Relaxed structures from a DFT study of an ordered monolayer of the thiol C4H10S (R-SH → RS* + H*, R = butyl, H* on a surface anion) on bare hexagonal La2O3(0001)

They can include metastable forms, forms that only their symmetry keeps from distorting, and reference structures, such as a clean host or a free molecule. Many lattices were held, and may come from another functional. Learned potentials proposed many of the starting structures, and made any amorphous part.

A slab (8 C, 20 H, 12 La, 18 O and 2 S atoms), relaxed in rev-vdW-DF2 with the first 15 atoms held:
60
Lattice="-5.893 -3.4023 0 0 -6.8046 0 0 0 36" pbc="T T F"
O -1.966 -5.671 1
O -3.93 -2.269 1
O -0.001 -2.269 1
La -3.93 -4.537 1.603
La -0.001 -4.537 1.603
La -1.965 -1.135 1.603
O -3.931 -6.804 3.106
O -0.002 -6.804 3.106
O -1.966 -3.402 3.106
La -1.969 -5.674 4.585
La -3.933 -2.271 4.585
La -0.005 -2.271 4.585
O -3.933 -4.539 5.241
O -0.004 -4.539 5.241
O -1.968 -1.137 5.241
O -0.01 -2.192 7.045
O -2.021 -5.697 7.07
O -3.852 -2.322 7.053
La -1.973 -7.928 7.744
La -3.951 -4.551 7.717
La -0.023 -4.549 7.685
O -4.142 -7.027 8.945
O -5.751 -9.855 9.335
O -1.534 -3.442 9.396
H -3.791 -6.45 9.673
O -3.736 -4.872 10.385
O -2.07 -7.658 10.527
La -3.749 -2.46 10.692
La -0.092 -2.04 10.806
La -1.582 -5.489 10.949
O -5.288 -7.641 11.619
H -5.414 -7.732 12.589
S -5.595 -3.399 12.998
S -1.924 -3.298 12.953
H -3.898 -5.015 13.531
H -5.541 -5.753 13.648
C -4.932 -4.86 13.888
H -1.993 -1.288 14.265
C -2.444 -2.289 14.395
H -3.541 -2.179 14.355
C -4.917 -4.683 15.403
H -3.265 -6.061 15.605
H -4.387 -3.755 15.666
H -0.914 -3.026 15.734
C -2.006 -2.9 15.726
H -2.415 -3.917 15.828
H -0.051 -1.149 15.778
H -4.842 -6.798 15.854
C -4.252 -5.888 16.075
H -2.034 -7.802 16.735
H -3.54 -8.704 16.875
C -2.44 -2.013 16.897
C -4.082 -5.722 17.586
H -3.217 -5.085 17.814
H -4.967 -5.247 18.038
H -3.924 -6.686 18.093
H -0.933 -2.765 18.287
C -2.004 -2.515 18.273
H -2.556 -3.417 18.573
H -2.179 -1.752 19.049

A slab (8 C, 20 H, 12 La, 18 O and 2 S atoms), relaxed in rev-vdW-DF2 with the first 15 atoms held:
60
Lattice="-5.893 -3.4023 0 0 -6.8046 0 0 0 36" pbc="T T F"
O -1.966 -5.671 1
O -3.93 -2.269 1
O -0.001 -2.269 1
La -3.93 -4.537 1.603
La -0.001 -4.537 1.603
La -1.965 -1.135 1.603
O -3.931 -6.804 3.106
O -0.002 -6.804 3.106
O -1.966 -3.402 3.106
La -1.969 -5.674 4.585
La -3.933 -2.271 4.585
La -0.005 -2.271 4.585
O -3.933 -4.539 5.241
O -0.004 -4.539 5.241
O -1.968 -1.137 5.241
O -2.045 -5.711 7.049
O -3.849 -2.315 7.049
O -0.006 -2.213 7.076
La -1.967 -7.926 7.726
La -3.946 -4.532 7.746
La -0.003 -4.52 7.683
O -5.826 -9.908 8.953
O -4.176 -7.138 9.358
O -1.698 -3.765 9.387
H -0.226 -0.314 9.677
O -1.591 -1.158 10.369
O -4.223 -4.587 10.489
La -3.683 -2.34 10.736
La -2.194 -5.714 10.77
La -5.849 -6.117 10.932
O -5.855 -8.681 11.662
H -0.128 -5.085 12.61
S -1.987 -3.544 12.934
S -3.528 -6.978 12.969
H -3.77 -4.291 14.349
H -3.695 -2.506 14.281
H -5.22 -5.939 14.385
C -3.094 -3.422 14.383
H -5.275 -7.697 14.488
C -4.582 -6.836 14.466
H -1.628 -4.286 15.705
C -2.291 -3.401 15.679
H -1.62 -2.521 15.667
H -3.103 -7.671 15.802
C -3.772 -6.796 15.76
H -3.108 -5.918 15.756
H -5.369 -7.645 16.943
H -5.358 -5.887 16.916
H -3.829 -4.253 16.94
C -3.162 -3.376 16.936
H -3.83 -2.5 16.91
C -4.695 -6.769 16.983
C -2.325 -3.353 18.217
H -1.674 -2.464 18.25
C -3.957 -6.757 18.322
H -1.669 -4.238 18.277
H -3.324 -7.648 18.438
H -3.305 -5.877 18.414
H -2.959 -3.342 19.118
H -4.665 -6.738 19.166

A slab (8 C, 20 H, 12 La, 18 O and 2 S atoms), relaxed in rev-vdW-DF2 with the first 15 atoms held:
60
Lattice="-5.893 -3.4023 0 0 -6.8046 0 0 0 36" pbc="T T F"
O -1.966 -5.671 1
O -3.93 -2.269 1
O -0.001 -2.269 1
La -3.93 -4.537 1.603
La -0.001 -4.537 1.603
La -1.965 -1.135 1.603
O -3.931 -6.804 3.106
O -0.002 -6.804 3.106
O -1.966 -3.402 3.106
La -1.969 -5.674 4.585
La -3.933 -2.271 4.585
La -0.005 -2.271 4.585
O -3.933 -4.539 5.241
O -0.004 -4.539 5.241
O -1.968 -1.137 5.241
O -1.952 -5.604 7.07
O -3.936 -2.368 7.086
O -0.019 -2.206 7.07
La -5.814 -7.888 7.698
La -2.051 -7.888 7.69
La -3.932 -4.666 7.801
O -3.93 -6.935 8.886
O -1.673 -2.219 9.837
O -0.309 -5.629 9.859
O -3.921 -3.994 10.267
La -3.911 -8.336 10.794
La -1.811 -4.434 11.176
La -0.168 -1.029 11.165
O -5.49 -6.711 11.735
O -2.428 -6.645 11.769
H -5.517 -6.853 12.711
H -2.316 -6.819 12.727
S -5.62 -9.208 13.306
S -1.957 -2.471 13.314
H -5.784 -4.456 14.611
H -4.185 -3.695 14.748
C -5.269 -3.49 14.747
H -3.598 -8.348 14.828
H -2.077 -7.434 14.865
C -2.503 -1.649 14.854
H -0.904 -6.077 16.049
H -2.442 -3.453 16.039
H -0.934 -2.554 16.031
C -5.701 -9.628 16.057
H -5.274 -8.609 16.103
C -2.032 -2.427 16.081
H -5.718 -4.625 17.26
H -4.194 -3.762 17.291
C -5.286 -3.613 17.302
H -3.518 -8.426 17.428
H -2.007 -7.539 17.423
C -2.425 -1.753 17.396
C -5.697 -9.731 18.605
H -2.403 -3.548 18.641
H -0.867 -2.659 18.632
C -1.963 -2.537 18.625
H -5.24 -8.731 18.692
H -0.896 -6.188 18.658
H -5.391 -3.512 19.486
H -2.25 -2.032 19.561

A slab (8 C, 20 H, 16 La, 24 O and 2 S atoms), relaxed in rev-vdW-DF2 with the first 20 atoms held:
70
Lattice="3.9286 6.8046 0 -3.9286 6.8046 0 0 0 36" pbc="T T F"
O -0.001 4.536 1
O -1.966 7.938 1
O 1.963 7.938 1
O -0.001 11.341 1
La -0.001 2.267 1.603
La -1.965 5.67 1.603
La 1.963 5.67 1.603
La -0.001 9.072 1.603
O 1.962 3.402 3.106
O -0.002 6.805 3.106
O 3.926 6.805 3.106
O 1.962 10.207 3.106
La -0.005 4.533 4.585
La -1.969 7.936 4.585
La 1.96 7.936 4.585
La -0.005 11.338 4.585
O -0.004 2.265 5.241
O -1.969 5.668 5.241
O 1.96 5.668 5.241
O -0.004 9.07 5.241
O -0.027 4.545 6.958
O 1.937 7.947 6.958
O -1.932 7.914 7.268
O 0.033 11.316 7.269
La -0.053 2.292 7.725
La 1.912 5.695 7.725
La -1.887 5.623 7.753
La 0.076 9.025 7.753
O -1.633 3.223 9.274
O 0.331 6.625 9.273
O 1.489 3.629 9.385
O 3.452 7.031 9.387
O -2.118 5.801 10.252
O -0.154 9.202 10.253
La -2.09 8.045 10.606
La -0.126 11.448 10.603
La -0.178 4.596 10.762
La 1.786 7.998 10.763
O 0.039 2.184 11.809
O 2.003 5.584 11.808
H -0.373 2.457 12.661
H 1.593 5.858 12.661
S -0.447 7.032 12.871
S 1.515 10.437 12.871
H -3.553 6.314 13.631
H -1.583 9.716 13.627
H -2.671 8.439 14.202
H -0.71 11.841 14.207
C -2.538 4.595 14.432
C -0.571 7.996 14.431
C -1.735 8.976 14.439
C 0.226 12.379 14.442
H -1.587 5.135 14.558
H 0.38 8.535 14.557
H 0.929 4.598 14.938
H 2.888 7.998 14.944
H -0.672 7.27 15.258
H 1.29 10.673 15.258
H -0.098 3.319 15.614
H 1.865 6.72 15.628
C 0.846 3.867 15.762
C 2.809 7.269 15.769
C -1.892 9.711 15.772
C 0.071 13.114 15.776
H -2.927 6.859 16.003
H -0.962 10.261 16.001
H -2.019 8.973 16.585
H -0.053 12.375 16.59
H 0.765 4.431 16.705
H 2.732 7.835 16.712

A slab (8 C, 20 H, 16 La, 24 O and 2 S atoms), relaxed in rev-vdW-DF2 with the first 20 atoms held:
70
Lattice="-7.8573 0 0 0 -6.8046 0 0 0 36" pbc="T T F"
O -5.894 -5.671 1
O -1.966 -5.671 1
O -3.93 -2.268 1
O -0.001 -2.268 1
La -3.93 -4.537 1.603
La -0.001 -4.537 1.603
La -5.894 -1.135 1.603
La -1.965 -1.135 1.603
O -5.895 -3.402 3.106
O -1.966 -3.402 3.106
O -3.931 0 3.106
O -0.002 0 3.106
La -5.898 -5.674 4.585
La -1.969 -5.674 4.585
La -3.933 -2.271 4.585
La -0.005 -2.271 4.585
O -3.933 -4.539 5.241
O -0.004 -4.539 5.241
O -5.897 -1.137 5.241
O -1.969 -1.137 5.241
O -5.841 -5.65 7.032
O -0.066 -2.237 7.044
O -1.999 -5.707 7.14
O -3.902 -2.311 7.131
La -3.945 -4.551 7.736
La -7.819 -4.527 7.74
La -5.932 -1.131 7.727
La -1.971 -1.142 7.731
O -7.57 -6.562 9.41
O -6.162 -3.228 9.36
O -1.334 -3.704 9.484
O -4.582 -0.363 9.473
O -3.825 -4.511 10.158
O -2.036 -1.033 10.151
La -5.821 -5.626 10.733
La -0.026 -2.193 10.696
La -1.869 -5.595 10.845
La -3.943 -2.228 10.82
O -7.782 -4.433 11.941
O -5.892 -1.083 11.946
S -4.023 -4.494 12.888
H -7.735 -4.426 12.916
S -1.802 -1.192 12.877
H -5.896 -1.11 12.921
H -1.131 -5.428 14.347
H -4.355 -2.131 14.534
H -5.927 -2.95 14.631
C -1.425 -1.523 14.643
C -4.227 -4.279 14.696
H -0.381 -1.884 14.693
H -7.554 -6.29 14.938
C -4.898 -2.951 15.044
H -2.066 -2.356 14.972
H -4.817 -5.123 15.095
C -0.703 -5.931 15.234
H -3.23 -4.33 15.164
C -1.586 -0.329 15.582
H -2.645 -0.011 15.601
H -7.839 -4.052 16.098
C -0.567 -4.939 16.389
H -5.121 -0.505 16.372
C -4.947 -2.671 16.548
H -6.681 -1.347 16.53
H -1.343 -0.67 16.609
H -1.554 -4.587 16.735
H -3.914 -2.664 16.945
C -5.633 -1.345 16.872
H -5.468 -3.5 17.062
H -0.063 -5.407 17.251
H -5.635 -1.138 17.953

A slab (8 C, 20 H, 16 La, 24 O and 2 S atoms), relaxed in rev-vdW-DF2 with the first 20 atoms held:
70
Lattice="-7.8573 0 0 0 -6.8046 0 0 0 36" pbc="T T F"
O -5.894 -5.671 1
O -1.966 -5.671 1
O -3.93 -2.268 1
O -0.001 -2.268 1
La -3.93 -4.537 1.603
La -0.001 -4.537 1.603
La -5.894 -1.135 1.603
La -1.965 -1.135 1.603
O -5.895 -3.402 3.106
O -1.966 -3.402 3.106
O -3.931 0 3.106
O -0.002 0 3.106
La -5.898 -5.674 4.585
La -1.969 -5.674 4.585
La -3.933 -2.271 4.585
La -0.005 -2.271 4.585
O -3.933 -4.539 5.241
O -0.004 -4.539 5.241
O -5.897 -1.137 5.241
O -1.969 -1.137 5.241
O -5.84 -5.632 7.011
O -0.067 -2.246 7.036
O -1.995 -5.703 7.113
O -3.897 -2.328 7.18
La -7.822 -4.535 7.729
La -5.941 -1.111 7.713
La -1.966 -1.132 7.716
La -3.939 -4.58 7.766
O -6.164 -3.193 9.35
O -7.496 -6.64 9.359
O -4.47 -0.197 9.355
O -1.365 -3.773 9.471
O -2.022 -1.024 10.146
O -3.87 -4.4 10.289
La -5.834 -5.631 10.734
La -0.059 -2.231 10.681
La -3.996 -2.142 10.703
La -1.967 -5.607 10.891
O -5.972 -1.154 11.844
O -7.808 -4.532 11.957
H -5.484 -3.81 12.732
H -5.743 -0.885 12.761
H -0.001 -4.47 12.931
S -1.93 -1.608 12.856
S -3.996 -5.752 13.18
H -3.835 -3.333 13.24
C -4.652 -4.056 13.434
H -1.166 -6.087 14.349
H -6.464 -2.137 14.497
C -1.715 -2.064 14.624
H -0.707 -2.502 14.731
H -4.775 -1.7 14.787
C -5.162 -3.832 14.859
H -2.436 -2.86 14.87
H -6 -4.524 15.066
C -5.581 -2.381 15.119
C -0.919 -6.524 15.333
H -7.736 -0.09 15.265
H -2.911 -0.508 15.537
H -4.357 -4.116 15.562
C -1.874 -0.887 15.587
H -0.364 -4.594 16.21
C -1.025 -5.451 16.416
H -2.058 -5.068 16.483
C -5.897 -2.111 16.59
H -1.718 -1.27 16.615
H -6.189 -1.062 16.755
H -6.721 -2.751 16.949
H -5.017 -2.317 17.221
H -0.753 -5.853 17.406

A slab (8 C, 20 H, 16 La, 24 O and 2 S atoms), relaxed in rev-vdW-DF2 with the first 20 atoms held:
70
Lattice="-7.8573 0 0 0 -6.8046 0 0 0 36" pbc="T T F"
O -5.894 -5.671 1
O -1.966 -5.671 1
O -3.93 -2.268 1
O -0.001 -2.268 1
La -3.93 -4.537 1.603
La -0.001 -4.537 1.603
La -5.894 -1.135 1.603
La -1.965 -1.135 1.603
O -5.895 -3.402 3.106
O -1.966 -3.402 3.106
O -3.931 0 3.106
O -0.002 0 3.106
La -5.898 -5.674 4.585
La -1.969 -5.674 4.585
La -3.933 -2.271 4.585
La -0.005 -2.271 4.585
O -3.933 -4.539 5.241
O -0.004 -4.539 5.241
O -5.897 -1.137 5.241
O -1.969 -1.137 5.241
O -5.897 -5.699 6.957
O -1.968 -5.698 6.957
O -3.933 -2.227 7.267
O -0.005 -2.226 7.263
La -3.933 -4.592 7.724
La -0.005 -4.593 7.724
La -5.9 -1.044 7.751
La -1.969 -1.043 7.752
O -3.951 -6.426 9.274
O -0.024 -6.427 9.272
O -5.861 -3.925 9.381
O -1.931 -3.926 9.382
O -5.943 -1.33 10.251
O -2.013 -1.331 10.25
La -3.972 -2.426 10.601
La -0.043 -2.428 10.604
La -5.868 -5.852 10.758
La -1.939 -5.851 10.759
O -7.812 -4.456 11.807
O -3.883 -4.453 11.805
H -7.846 -4.952 12.657
H -3.915 -4.949 12.655
S -7.851 -0.494 12.869
S -3.921 -0.492 12.865
H -5.686 -2.808 13.62
H -1.756 -2.815 13.615
H -4.038 -3.119 14.194
H -0.108 -3.125 14.191
C -4.968 -2.574 14.431
C -1.04 -2.582 14.429
C -4.694 -1.077 14.426
C -0.769 -1.085 14.428
H -5.634 -0.518 14.554
H -1.709 -0.528 14.556
H -6.433 -4.884 14.926
H -2.502 -4.896 14.912
H -4.013 -0.807 15.252
H -0.089 -0.816 15.255
H -4.815 -5.131 15.61
H -0.884 -5.143 15.594
C -1.833 -4.603 15.74
C -5.763 -4.589 15.753
C -5.529 -3.078 15.764
C -1.602 -3.092 15.758
H -2.545 -2.565 15.986
H -6.471 -2.548 15.991
H -4.828 -2.817 16.579
H -0.903 -2.833 16.575
H -2.284 -4.962 16.679
H -6.216 -4.942 16.693

A slab (8 C, 20 H, 16 La, 24 O and 2 S atoms), relaxed in rev-vdW-DF2 with the first 20 atoms held:
70
Lattice="-7.8573 0 0 0 -6.8046 0 0 0 36" pbc="T T F"
O -5.894 -5.671 1
O -1.966 -5.671 1
O -3.93 -2.268 1
O -0.001 -2.268 1
La -3.93 -4.537 1.603
La -0.001 -4.537 1.603
La -5.894 -1.135 1.603
La -1.965 -1.135 1.603
O -5.895 -3.402 3.106
O -1.966 -3.402 3.106
O -3.931 0 3.106
O -0.002 0 3.106
La -5.898 -5.674 4.585
La -1.969 -5.674 4.585
La -3.933 -2.271 4.585
La -0.005 -2.271 4.585
O -3.933 -4.539 5.241
O -0.004 -4.539 5.241
O -5.897 -1.137 5.241
O -1.969 -1.137 5.241
O -1.887 -5.733 7.07
O -5.976 -5.623 7.136
O -4.017 -2.331 7.071
O -7.784 -2.221 7.136
La -0.099 -4.445 7.715
La -5.804 -1.043 7.715
La -3.871 -4.631 7.753
La -2.032 -1.229 7.753
O -2.06 -3.452 9.053
O -3.843 -0.049 9.052
O -7.678 -4.741 10.139
O -4.548 -4.242 10.079
O -6.084 -1.338 10.14
O -1.355 -0.839 10.076
La -2.111 -5.55 10.663
La -3.795 -2.147 10.664
La -5.856 -5.871 11.009
La -0.05 -2.47 11.007
O -2.112 -3.41 12.067
O -3.795 -0.01 12.067
S -0.325 -0.043 12.85
S -5.582 -3.445 12.855
H -2.433 -3.498 12.985
H -3.473 -0.098 12.984
H -0.657 -4.219 14.18
H -5.257 -0.818 14.183
C -0.081 -6.248 14.568
H -2.006 -5.272 14.644
C -5.839 -2.845 14.572
H -6.875 -5.992 14.711
H -6.904 -2.589 14.706
H -3.915 -1.87 14.669
C -0.948 -5.031 14.871
C -4.975 -1.628 14.881
H -5.604 -3.671 15.266
H -0.322 -0.27 15.259
H -4.55 -5.869 15.864
H -1.39 -2.47 15.871
C -0.841 -4.535 16.314
C -5.102 -1.126 16.321
H -2.76 -3.497 16.356
H -3.189 -0.079 16.397
C -1.694 -3.287 16.549
H -6.163 -0.913 16.544
C -4.261 -6.676 16.561
H -7.642 -4.316 16.551
H -1.154 -5.338 17.007
H -4.793 -1.924 17.022
H -4.375 -6.292 17.587
H -1.607 -2.917 17.583

A slab (8 C, 20 H, 20 La, 30 O and 2 S atoms), relaxed in rev-vdW-DF2 with the first 25 atoms held:
80
Lattice="-9.8216 3.4023 0 0 -6.8046 0 0 0 36" pbc="T T F"
O -1.966 -5.671 1
O -7.859 -2.269 1
O -3.93 -2.269 1
O -0.001 -2.269 1
O -5.894 1.134 1
La -3.93 -4.537 1.603
La -0.001 -4.537 1.603
La -5.894 -1.135 1.603
La -1.965 -1.135 1.603
La -7.858 2.267 1.603
O -5.895 -3.402 3.106
O -1.966 -3.402 3.106
O -7.859 0 3.106
O -3.931 0 3.106
O -0.002 0 3.106
La -1.969 -5.674 4.585
La -7.862 -2.271 4.585
La -3.933 -2.271 4.585
La -0.005 -2.271 4.585
La -5.898 1.131 4.585
O -3.933 -4.539 5.241
O -0.004 -4.539 5.241
O -5.897 -1.137 5.241
O -1.968 -1.137 5.241
O -7.861 2.265 5.241
O -3.948 -2.299 7.008
O -9.811 1.11 7.004
O -7.933 -2.263 7.095
O -5.832 1.14 7.073
O -1.967 -5.634 7.196
La -1.967 -1.168 7.704
La -5.91 -1.148 7.7
La -7.848 2.247 7.704
La -3.918 -4.492 7.756
La -0.025 -4.479 7.762
O -1.954 -2.883 9.231
O -6.214 -3.399 9.36
O -4.254 -0.5 9.41
O -7.531 0.041 9.356
O -9.533 2.901 9.434
O -3.794 -4.705 10.209
O -0.112 -4.673 10.221
La -7.919 -2.356 10.662
La -5.826 1.055 10.67
La -3.839 -2.362 10.769
La -0.096 -2.35 10.795
La -1.949 -5.794 11.102
O -1.975 -1.207 11.595
O -5.931 -1.197 11.832
O -7.817 2.198 11.829
H -6.01 -1.21 12.805
H -7.775 2.216 12.805
S -4.085 -4.546 12.943
S -9.625 -1.363 12.972
H -0.286 -0.763 13.624
H -6.519 1.016 14.287
H -2.581 -1.407 14.44
H -1.439 -2.755 14.522
H -1.827 -5.879 14.715
C -0.519 -0.787 14.704
C -4.145 -4.28 14.759
C -9.629 -1.728 14.774
H -4.679 -3.33 14.942
C -1.666 -1.764 14.943
H -3.11 -4.134 15.101
H -8.621 -2.07 15.065
C -0.857 -6.173 15.156
H -9.424 2.271 15.223
H -9.82 -0.783 15.305
H -4.316 0.439 15.305
C -6.313 1.286 15.34
H -6.772 2.281 15.502
C -4.805 1.401 15.551
H -1.885 -1.875 16.019
H -6.569 -0.749 16.085
H -8.049 0.236 16.157
H -0.995 -6.16 16.255
C -6.957 0.266 16.276
H -4.614 1.583 16.627
H -6.74 0.509 17.329

A slab (8 C, 20 H, 20 La, 30 O and 2 S atoms), relaxed in rev-vdW-DF2 with the first 25 atoms held:
80
Lattice="-9.8216 3.4023 0 0 -6.8046 0 0 0 36" pbc="T T F"
O -1.966 -5.671 1
O -7.859 -2.269 1
O -3.93 -2.269 1
O -0.001 -2.269 1
O -5.894 1.134 1
La -3.93 -4.537 1.603
La -0.001 -4.537 1.603
La -5.894 -1.135 1.603
La -1.965 -1.135 1.603
La -7.858 2.267 1.603
O -5.895 -3.402 3.106
O -1.966 -3.402 3.106
O -7.859 0 3.106
O -3.931 0 3.106
O -0.002 0 3.106
La -1.969 -5.674 4.585
La -7.862 -2.271 4.585
La -3.933 -2.271 4.585
La -0.005 -2.271 4.585
La -5.898 1.131 4.585
O -3.933 -4.539 5.241
O -0.004 -4.539 5.241
O -5.897 -1.137 5.241
O -1.968 -1.137 5.241
O -7.861 2.265 5.241
O -0.017 -2.301 7.005
O -5.884 1.109 7.006
O -1.903 -5.663 7.079
O -4.006 -2.264 7.092
O -7.858 -2.227 7.186
La -3.923 -4.556 7.702
La -1.979 -1.152 7.697
La -7.865 2.243 7.703
La -9.808 -1.09 7.756
La -5.917 -1.078 7.765
O -7.85 0.545 9.242
O -3.612 0.024 9.348
O -5.594 -3.898 9.433
O -2.275 -3.394 9.357
O -0.314 -0.5 9.399
O -9.662 -1.308 10.213
O -6.028 -1.278 10.228
La -1.895 -5.742 10.646
La -3.993 -2.341 10.658
La -9.73 1.041 10.766
La -5.994 1.057 10.795
La -7.843 -2.397 11.15
O -7.866 2.19 11.633
O -3.888 -4.598 11.82
O -2.007 -1.178 11.808
H -3.795 -4.602 12.793
H -2.04 -1.198 12.784
S -0.218 -4.565 12.925
S -5.699 -1.279 12.966
H -7.575 -3.235 14.209
H -2.045 -2.762 14.39
H -5.049 -3.646 14.497
H -0.4 -2.095 14.452
H -6.772 1.248 14.558
C -0.493 -4.231 14.706
C -5.482 -1.546 14.77
C -1.075 -2.836 14.923
H -4.476 -1.182 15.035
H -1.168 -5.001 15.118
C -7.099 -3.494 15.172
C -5.649 -3.01 15.177
H -9.348 -0.922 15.23
H -6.209 -0.917 15.309
C -7.216 1.806 15.399
H -8.266 1.489 15.483
H -7.661 -2.944 15.95
H -2.549 -0.734 16.009
H -5.228 -3.147 16.193
H -0.827 -0.348 16.224
H -6.697 1.5 16.324
C -1.278 -2.471 16.396
C -1.643 -0.998 16.581
H -2.063 -3.117 16.831
H -0.352 -2.691 16.957
H -1.833 -0.751 17.637

A slab (8 C, 20 H, 20 La, 30 O and 2 S atoms), relaxed in rev-vdW-DF2 with the first 25 atoms held:
80
Lattice="-9.8216 3.4023 0 0 -6.8046 0 0 0 36" pbc="T T F"
O -1.966 -5.671 1
O -7.859 -2.269 1
O -3.93 -2.269 1
O -0.001 -2.269 1
O -5.894 1.134 1
La -3.93 -4.537 1.603
La -0.001 -4.537 1.603
La -5.894 -1.135 1.603
La -1.965 -1.135 1.603
La -7.858 2.267 1.603
O -5.895 -3.402 3.106
O -1.966 -3.402 3.106
O -7.859 0 3.106
O -3.931 0 3.106
O -0.002 0 3.106
La -1.969 -5.674 4.585
La -7.862 -2.271 4.585
La -3.933 -2.271 4.585
La -0.005 -2.271 4.585
La -5.898 1.131 4.585
O -3.933 -4.539 5.241
O -0.004 -4.539 5.241
O -5.897 -1.137 5.241
O -1.968 -1.137 5.241
O -7.861 2.265 5.241
O -0.032 -2.304 7.02
O -5.868 1.103 6.995
O -1.893 -5.663 7.081
O -3.998 -2.258 7.081
O -7.871 -2.227 7.167
La -3.908 -4.554 7.7
La -5.93 -1.086 7.743
La -1.986 -1.145 7.696
La -7.851 2.239 7.684
La -9.801 -1.093 7.786
O -7.887 0.486 9.156
O -2.263 -3.351 9.334
O -5.585 -3.939 9.4
O -0.206 -0.39 9.375
O -3.601 0.013 9.375
O -6.073 -1.33 10.187
O -9.716 -1.216 10.39
La -4.03 -2.364 10.648
La -1.895 -5.763 10.72
La -5.983 0.993 10.743
La -9.749 1.099 10.687
La -7.913 -2.466 11.13
O -7.861 2.098 11.579
O -2.046 -1.305 11.732
O -3.886 -4.619 11.844
H -1.38 -3.827 12.728
H -1.923 -1.052 12.672
H -3.954 -4.64 12.819
S -5.765 -1.218 12.901
S -0.246 -5.941 13.279
H -9.577 -0.157 13.435
C -0.675 -4.176 13.52
H -6.696 1.395 13.817
H -2.644 -2.279 14.327
C -5.605 -1.066 14.724
H -1.002 -1.761 14.752
C -1.327 -3.905 14.878
H -4.591 -0.686 14.937
C -6.543 1.321 14.908
H -2.171 -4.608 15.016
C -1.812 -2.461 15.034
H -7.662 -0.527 15.093
H -5.515 1.683 15.117
H -7.524 -3.551 15.225
H -5.678 -2.075 15.158
C -6.654 -0.142 15.342
H -8.591 1.86 15.418
C -7.565 2.22 15.602
H -0.596 -4.15 15.67
H -6.56 -0.202 16.444
C -2.275 -2.141 16.455
H -2.6 -1.093 16.543
H -7.408 2.241 16.694
H -3.118 -2.785 16.755
H -1.458 -2.3 17.177
